DFT results

A Zn atom (bonded to 4 O; 3.89 Å from the defect) at an O vacancy holding one H (charge -1; as H on metal; the missing O was bonded to 1 In, 1 Ga and 2 Zn; nearest metals Zn at 1.8 Å, In at 2.0 Å, Ga at 2.2 Å, Zn at 2.3 Å and In at 3.4 Å) in amorphous InGaZnO4 (cooled at 270 K/ps) was studied in HSE06 on r²SCAN geometries (remark: such values missed their lab check; a learned potential made the glass; it may ionize in a larger cell; metals trap two of the electrons, and in HSE06 such forms are almost never as stable as charge +1; includes a lasting rearrangement of the glass), where its C_Q (e²qQ/h) of ⁶⁷Zn equals 31.1 MHz.